First-principles data

Ga7P2Bi2Sb3 (space group R3m), P = 6 GPa | DFT (PBEsol) | cell volume per atom 25 Å³ per atom